PET-OMat-S (machine-learned potential) predicts that ZnMn2TiO6 in R3 (+1.5% biaxial strain in the (0001) plane) has a strain energy Es of 4.723 meV per atom and an avg. in-plane stress (+ = tension) of 4.618 GPa.
mBEEF gives the copper tin germanide Cu₈SnGe in P422 (-0.5% [110] uniaxial strain) a density of states within about 0.2 eV of the Fermi energy of 0.248 states/eV per atom.
GGA-PBEsol predicts that intermetallic ScZr₄TiSn₄ in P4/m has an elastic stiffness coefficient c33 of 155.8 GPa, an elastic stiffness coefficient c44 of 86.10 GPa, a polycrystalline Poisson's ratio ν (Hill average) of 0.260, a speed of sound (longitudinal, polycrystalline) of 5.201 km s⁻¹, an isotropic aggregate VS of 2.964 km s⁻¹ and a Debye characteristic temperature from elastic data of 350.9 K.
HSE predicts that the lanthanum platinum oxide La₂PtO₄ in I4/mmm (remark: doubtful) has a computed Eg (direct) of 1.656 eV.